Simulation summary

formula & space group & case & functional & remark & result \\
\hline
TiSiO₄ & No. 3 & uniaxial strain ∥ [001]: -3% & PBEsol & - & lattice constant a 5.796 Å; lattice constant b 5.370 Å; lattice constant c 8.955 Å; density 2.502 g/cm³; mean distance to the nearest neighbour 1.674 Å; shortest distance from O to its first shell of neighbours 1.625 Å \\
HfSnP₂Br₂ & No. 6 & - & PBE+D3(BJ) & - & energy of formation -0.62 eV/atom \\
ordered Ta₀.₅Nb₀.₅C & No. 187 & in the TaNbN₂ lattice & RPBE & - & density of states within about 0.2 eV of the Fermi level 0.718 states/eV per atom; mean Fermi velocity 3.966 10⁵ m/s \\
GeSSe & No. 156 & - & MS2 & doubtful: it includes the strain energy of another functional's geometry & energy of formation -0.18 eV/atom \\
cubic perovskite LiWO₃ & No. 221 & - & LDA & doubtful & density of states within about 0.2 eV of the Fermi level 0.195 states/eV per atom \\
3C-SiC & - & uniaxial strain ∥ [001]: -1% & r2SCAN & - & energy relative to the unstrained cell 1.134 meV/atom; uniaxial stress, positive in tension -3.436 GPa \\
TaNbO₅ & No. 6 & +1.6% equibiaxial strain in (001), other strain components zero & PBEsol & doubtful & mean electron mass 0.46 m_e \\
ordered Ga₀.₅Al₀.₅N & No. 156 & ordered P3m1 structure with 12% unlike-atom pairs & PBE & - & energy of formation -0.93 eV/atom \\